First-principles data

- Ti$_{3}$InO (space group Pm$\bar{3}$m): r2SCAN shear modulus μ 83 GPa, E-modulus 207 GPa
- TiVO4 (space group P2/c), start: HSE06: spin-polarised G₀W₀@HSE06 (with r2SCAN+U's spin-orbit coupling added) HSE06+G0W0 band gap with spin-orbit coupling 1.75 eV, exchange splitting of the conduction band minimum from G0W0 on top of HSE06 including spin-orbit coupling 0.61 eV, E(lowest empty d) − E$_{CBM}$ (G₀W₀/HSE06 + SOC) 0.00 eV